Calculated properties

crystal & space group & case & method & remark & electron affinity [eV] \\
\hline
InGa2As2Sb & Imm2 & (100) surface, 4.2 Å film & r²SCAN & - & 3.70 \\
(100)-oriented Na$_2$CN$_2$ surface & C2/m & film thickness 11.8 Å & r2SCAN+D3(BJ) & - & 1.31 \\
(010)-oriented MgHg$_2$Te$_3$ surface & Imm2 & film thickness 6.9 Å & r²SCAN & - & 4.08 \\
Mo$_4$Se$_7$S & R3m & two-dimensional (2D) nanosheet, 1-layer slab & mBEEF & doubtful & 4.01 \\
(100)-oriented HgZnSeTe surface & Pmn2$_1$ & film thickness 8.5 Å & r²SCAN & - & 4.03 \\
wurtzite-derived Mg2SbN3 & Cmc21 & (110) surface, 15.4 Å film & PBEsol+D3(BJ) & - & 3.96 \\
CsO3Br & R3m & (11-20) surface, 16.1 Å film & HISS+SOC & - & 1.26 \\
LaSbO4 & C2/c & (001) surface, 6.1 Å film & PBEsol & - & 3.62 \\
CsHg$_2$GaSe$_4$ & - & film, in (001) orientation,, thickness ≈ 9 Å, indices referred to the ordered cell, Cd substituted for the outermost Hg & vdW-DF3-opt2 & - & 4.13 \\
YInGaN$_3$ & - & film, in (100) orientation,, thickness ≈ 11 Å, indices referred to the ordered cell, P substituted for the outermost N & HSE06 & - & 5.31 \\
NaSrBi & - & film, in (10$\bar{1}$0) orientation,, thickness ≈ 7 Å, indices referred to the ordered cell, Ba substituted for the outermost Sr & HSE06 & - & 2.24 \\
(100)-oriented Na$_2$MgSnSe$_4$ surface & I$\bar{4}$ & film thickness 6.9 Å & HSE06 & - & 3.62 \\
Mg2ZnN2 & I4/mmm & (110) surface, 8.8 Å film & HSE03 & - & 3.13 \\
HgB$_2$C$_8$N$_8$ & P$\bar{3}$m1 & two-dimensional (2D) nanosheet, 1-layer slab & r2SCAN+D3(BJ) & - & 4.68 \\
(110)-oriented CuSbTe surface & Pnma & film thickness 8.2 Å & PBEsol & - & 4.27 \\
SiSb$_2$Te$_4$ & R$\bar{3}$m & two-dimensional (2D) nanosheet, 1-layer slab & optPBE-vdW & - & 4.29 \\
(001)-oriented SrPS$_4$ surface & P$\bar{1}$ & film thickness 14.9 Å & HSE06 & - & 3.16 \\
ClFeMoO$_4$ & P4/nmm, no. 129 & two-dimensional crystal, 1 monolayer & HSE03 & not the ground state & 6.20 \\
(001)-oriented CsAlSe$_2$ surface & C2/c & film thickness 5.5 Å & MVS & - & 1.50 \\
(11$\bar{2}$0)-oriented ZrTiNi$_2$Ge$_2$ surface & R3m & film thickness 8.1 Å & N12 & - & 3.43 \\
InGaSe$_2$ & P3m1 & two-dimensional (2D) nanosheet, 1-layer slab & PBEsol+D3 & doubtful & 4.28 \\
HgZnS2 & Pmc21 & (010) surface, 6.9 Å film & HSEsol & - & 4.08 \\
NbSe2Br2 & C2/m & sheet, 1 layer & r2SCAN+D3(BJ) & - & 4.12 \\
(110)-oriented BaCaZnAs$_2$ surface & Cmc2$_1$ & film thickness 12.5 Å & r²SCAN & - & 1.74 \\
(11$\bar{2}$0)-oriented YAgSe$_2$ surface & P$\bar{3}$m1 & film thickness 16.1 Å & HSE06 & - & 3.48 \\
Sn2PtS4Se2 & Cm & sheet, 2 layers & HSE06+D3 & doubtful & 4.76 \\
(110)-oriented Ca$_2$Cr$_3$O$_8$ surface & C2/m & film thickness 15.3 Å & r²SCAN & - & 4.65 \\
antifluorite Mg2Ge & Fm-3m & (111) surface, 3.7 Å film & PBEsol & - & 2.90 \\
RbK3Na2As2 & P3m1 & (11-20) surface, 13.3 Å film & HLE16 & - & 2.19 \\
SnTeS$_4$ & - & Te$_{\mathrm{S}}^{×}$ center (next to 1 Sn and 2 Te) in a sheet, 36-atom simulation cell & PBEsol & doubtful & 5.21 \\
LiSn3BiTe5 & R3m & (11-20) surface, 4.4 Å film & HSEsol & - & 3.58 \\
(010)-oriented Ag$_2$Zn$_2$TeO$_6$ surface & C2/m & film thickness 13.8 Å & HSE06 & - & 3.52 \\